Simulation summary

Crystal; Case; Functional; Remark; Result
V_O in a-In-Ga-Zn-O (In:Ga:Zn = 3:1:1); 168-atom supercell, sample 6; DD-PBE0 + transition-state theory with r2SCAN prefactors; "a learned potential made the glass; not checked against measurements"; "log10 of the defect's diffusivity in cm²/s (charge +2, at 100 °C) -23.0; log10 of the defect's diffusivity in cm²/s (charge +2, at 200 °C) -18.0"
interstitial H in amorphous In2O3 (in cells of 150 atoms); 150-atom supercell, sample 5; r2SCAN + transition-state theory; "a learned potential made the glass; the activation energy is too high, to judge by measurements on In-Ga-Zn oxides"; "log10 of the defect's diffusivity in cm²/s (charge +1, at 100 °C) -17.0; log10 of the defect's diffusivity in cm²/s (charge +1, at 200 °C) -13.6; log10 of the defect's diffusivity in cm²/s (charge +1, at 300 °C) -11.5; log10 of the defect's diffusivity in cm²/s (charge +1, at 400 °C) -10.0"
H_i in a-Ga2O3; mean over samples; r2SCAN + transition-state theory; "a learned potential made the glass; the activation energy is too high, to judge by measurements"; "log10 of the defect's diffusivity in cm²/s (at 100 °C, Fermi level at the conduction band minimum, with trapping at charge -1) -17.8; log10 of the defect's diffusivity in cm²/s (at 200 °C, Fermi level at the conduction band minimum, with trapping at charge -1) -14.4; log10 of the defect's diffusivity in cm²/s (at 300 °C, Fermi level at the conduction band minimum, with trapping at charge -1) -12.2; log10 of the defect's diffusivity in cm²/s (at 400 °C, Fermi level at the conduction band minimum, with trapping at charge -1) -10.6"
H interstitial in amorphous In-Al-Zn-O (In:Al:Zn = 3:1:2); 154-atom supercell, sample 2; HISS + transition-state theory with r2SCAN prefactors; "a learned potential made the glass; the activation energy is too high, to judge by measurements on In-Ga-Zn oxides"; "log10 of the defect's diffusivity in cm²/s (charge +1, at 100 °C) -20.0; log10 of the defect's diffusivity in cm²/s (charge +1, at 200 °C) -16.0; log10 of the defect's diffusivity in cm²/s (charge +1, at 300 °C) -13.4; log10 of the defect's diffusivity in cm²/s (charge +1, at 400 °C) -11.5"
oxygen vacancy in amorphous gallium–zinc oxide (Ga:Zn atomic ratio 5:1); 174-atom supercell, sample 4; HSE06 + transition-state theory with r2SCAN prefactors; "a learned potential made the glass; not checked against measurements; corrected for the glass's own relaxation"; "log10 of the defect's diffusivity in cm²/s (charge +2, at 100 °C) -23.6; log10 of the defect's diffusivity in cm²/s (charge +2, at 200 °C) -18.9; log10 of the defect's diffusivity in cm²/s (charge +2, at 300 °C) -15.9; log10 of the defect's diffusivity in cm²/s (charge +2, at 400 °C) -13.8"
H interstitial in amorphous In-W-Zn-O (In:W:Zn = 3:1:2); 155-atom supercell, sample 2; DD-PBE0 + transition-state theory with r2SCAN prefactors; "a learned potential made the glass; the activation energy is too high, to judge by measurements on In-Ga-Zn oxides"; "log10 of the defect's diffusivity in cm²/s (charge +1, at 100 °C) -15.5; log10 of the defect's diffusivity in cm²/s (charge +1, at 200 °C) -12.6; log10 of the defect's diffusivity in cm²/s (charge +1, at 300 °C) -10.8; log10 of the defect's diffusivity in cm²/s (charge +1, at 400 °C) -9.5"
interstitial H in amorphous In-Ga-Sn-Zn oxide (In:Ga:Sn:Zn = 2:1:1:2); 145-atom sample no. 3; HSE06 (relaxed in HSE06) + transition-state theory with r2SCAN prefactors; "a learned potential made the glass; the activation energy is too high, to judge by measurements on In-Ga-Zn oxides"; "log10 of the defect's diffusivity in cm²/s (at 100 °C, Fermi level at the conduction band minimum, with trapping at charge -1) -15.0; log10 of the defect's diffusivity in cm²/s (at 200 °C, Fermi level at the conduction band minimum, with trapping at charge -1) -12.1; log10 of the defect's diffusivity in cm²/s (at 300 °C, Fermi level at the conduction band minimum, with trapping at charge -1) -10.3; log10 of the defect's diffusivity in cm²/s (at 400 °C, Fermi level at the conduction band minimum, with trapping at charge -1) -9.0"
H interstitial in amorphous In-Ga-Zn-O (In:Ga:Zn = 10:1:1); 177-atom supercell, sample 1; HSE06 (relaxed in HSE06) + transition-state theory with r2SCAN prefactors; "a learned potential made the glass; the activation energy is too high, to judge by measurements"; "log10 of the defect's diffusivity in cm²/s (charge +1, at 100 °C) -22.4; log10 of the defect's diffusivity in cm²/s (charge +1, at 200 °C) -17.8; log10 of the defect's diffusivity in cm²/s (charge +1, at 300 °C) -14.8; log10 of the defect's diffusivity in cm²/s (charge +1, at 400 °C) -12.7"
interstitial H in amorphous SnO2; mean over samples; HISS + transition-state theory with r2SCAN prefactors; "a learned potential made the glass; the activation energy is too high, to judge by measurements on In-Ga-Zn oxides"; "log10 of the defect's diffusivity in cm²/s (charge +1, at 100 °C) -19.8; log10 of the defect's diffusivity in cm²/s (charge +1, at 200 °C) -16.0; log10 of the defect's diffusivity in cm²/s (charge +1, at 300 °C) -13.5; log10 of the defect's diffusivity in cm²/s (charge +1, at 400 °C) -11.8"
H_i in a-In-Si-O (In:Si = 5:1); 155-atom supercell, sample 6; HISS + transition-state theory with r2SCAN prefactors; "a learned potential made the glass; the activation energy is too high, to judge by measurements on In-Ga-Zn oxides"; "log10 of the defect's diffusivity in cm²/s (charge +1, at 100 °C) -23.9; log10 of the defect's diffusivity in cm²/s (charge +1, at 200 °C) -19.4; log10 of the defect's diffusivity in cm²/s (charge +1, at 300 °C) -16.3; log10 of the defect's diffusivity in cm²/s (charge +1, at 400 °C) -14.1"
H_i in a-Ga-Zn-O (Ga:Zn = 1:5); 150-atom supercell, sample 6; r2SCAN + transition-state theory; "a learned potential made the glass; the activation energy is too high, to judge by measurements"; log10 of the defect's diffusivity in cm²/s (charge +1, at 100 °C) -18.8